DFT results

We ran DFT-PBEsol on a neutral vacancy on the Si sublattice (site 1 of 3) in tetragonal Y₂Ni₃AlSi₄ (P4̄m2) (supercell size: 30 atoms, reference: pure elements) and found that its defect formation enthalpy ΔH_f is 2.57 eV.

We ran DFT (LDA) on a neutral vacancy on the Tl sublattice in tetragonal Tl₂CdGeSe₄ (I4̄2m) (supercell size: 32 atoms, reference: pure elements) (remark: doubtful: it includes the strain energy of another functional's geometry) and found that its defect formation enthalpy ΔH_f is 1.40 eV.

When a neutral S interstitial in MgCd2Hg2S5 (Imm2) (30-atom cell, from the pure elements) is calculated with vdW-DF-cx (remark: doubtful: it includes the strain energy of another functional's geometry), the defect formation enthalpy ΔH_f is 1.25 eV.

We ran DFT-PBEsol on a neutral Au vacancy (site 2 of 5) in BaCaAu10 (Pmmm) (24-atom cell, from the pure elements) and found that its defect formation enthalpy ΔH_f is 0.95 eV.

When a neutral Mg-on-Au antisite in Mg3Pt2Au (P4/mmm) (54-atom cell, from the pure elements) is calculated with rMS-RPBEl (remark: doubtful: it includes the strain energy of another functional's geometry), the defect formation enthalpy ΔH_f is 0.95 eV.

When a neutral vacancy on the Te sublattice (next to 6 Pb) in rhombohedral Pb₃SnSe₂Te₂ (R3m) (supercell size: 32 atoms, reference: pure elements) is calculated with DFT-HSE06 (remark: doubtful: it includes the strain energy of another functional's geometry), the defect formation enthalpy ΔH_f is 2.20 eV.

When neutral antisite Al on the In sublattice (5-fold site) in hexagonal ordered In₁.₅Al₀.₅O₃ (P6̄m2) (supercell size: 30 atoms, reference: pure elements) is calculated with DFT (LDA) (remark: doubtful: it includes the strain energy of another functional's geometry), the defect formation enthalpy ΔH_f is -4.39 eV.

We ran DFT-HSE06 on a neutral vacancy on the Ga sublattice (14-fold site) in tetragonal RuRh₂Ga₃ (P4/mmm) (supercell size: 24 atoms, reference: pure elements) (remark: doubtful: it includes the strain energy of another functional's geometry) and found that its defect formation enthalpy ΔH_f is 3.46 eV.